Simulation summary

beta-Sr2SiO4 (space group P21/c) by r2SCAN+rVV10 => formation energy -3.36 eV per atom [experimental value: formation enthalpy -2329 kJ/mol (monoclinic)]
BaY<sub>2</sub>S<sub>3</sub>(10-10) surface (space group No. 164), 10.3 Å film by r²SCAN => surface energy 1.22 J/m²
TiCo<sub>6</sub>Al<sub>5</sub> (space group No. 65), neutral missing Al atom (site 3 of 3), 36-atom cell, from the pure elements by MACE-MPA-0 (machine-learned potential) => formation energy 3.04 eV
Au<sub>3</sub>Sn (space group No. 63) by AM05 (remark: doubtful: it includes the strain energy of another functional's geometry) => formation energy -0.02 eV per atom
Rh<sub>5</sub>Pt (space group No. 123) by MS0 => density of states within about 0.2 eV of the Fermi level 1.243 states/eV per atom
InGa2Al3P6 (space group P3m1), neutral P vacancy (next to 3 Al and 1 Ga), 48-atom cell by PBEsol (remark: doubtful: the moment doesn't fit the electron count, so bands are partly filled on this k-mesh) => calculated gap between filled and empty levels 0.000 eV
HfZrTi<sub>2</sub>As<sub>2</sub> (space group No. 63) by PBEsol => bulk modulus 152 GPa
RhCo3Ni2 (space group P3m1), (11-20) surface, 7.6 Å film by vdW-DF-C09 => net magnetic moment 1.16 μB per atom
Ba<sub>2</sub>SrCa (space group No. 99), Mg on the Ba site (next to 8 Ba, 4 Ca and 2 Sr), 1 in 16 by r2SCAN+SOC => density of states within about 0.4 eV of the Fermi level 1.341 states/eV per atom
Cs<sub>2</sub>LiMnH<sub>6</sub> (space group No. 164) by r²SCAN => lattice constant a 6.206 Å, lattice constant c 4.890 Å
CaNi<sub>4</sub>AsP<sub>2</sub> (space group No. 123), neutral missing P atom, 32-atom cell by PBEsol => density of states within about 0.4 eV of the Fermi level 0.612 states/eV per atom
Ca<sub>3</sub>Mg<sub>4</sub>Ge<sub>4</sub> (space group No. 12), Zn on the Ge site (6-fold site), 1 in 12 by HSE06 => substitution energy 1.46 eV